{"compound": "am-InGaZnO4", "system": "In atom (neighbours O at 2.05, 2.11, 2.15, 2.17 and 2.20 Å; nearest metal Zn at 3.01 Å; 2.26 Å from the defect) at an O vacancy (charge +2; the missing O was bonded to 2 In, 1 Ga and 1 Zn; nearest metals In at 2.3 Å, In at 2.3 Å, Zn at 2.5 Å, Ga at 2.9 Å and Ga at 3.2 Å)", "method": "DFT-r2SCAN", "remark": "not checked against measurements; a learned potential made the glass; without the cell's charged background, about 0.2 eV higher per unit of positive charge; with the core hole its sign may differ", "initial-state In 1s core-level shift (CLS) from the mean In binding energy in the defect-free film [eV]": 0.51, "initial-state In 1s core-level binding energy shift relative to the same atom in the defect-free structure [eV]": 0.63}